First-principles data

compound; space group; functional; result
MnCsSe2; I-4m2; r²SCAN; frequency of the lowest Γ-point optical mode (negative values denote imaginary frequencies) 64.24 1/cm
ordered Zn0.5Hg0.5S; P3m1; HSE; "ρ 5.990 g/cm³; mean nearest-neighbour (NN) spacing 2.421 Å; a 3.996 Å; c 13.23 Å; average of the 4 shortest interatomic distances from the S site 2.462 Å"
Cd2Hg3S3Se2; Imm2; r2SCAN+rVV10; mean atomic volume 26.7 Å³ per atom
ordered InBr0.5Cl0.5; Pm; SevenNet-l3i5 (machine-learned potential); mean atomic volume 32.8 Å³ per atom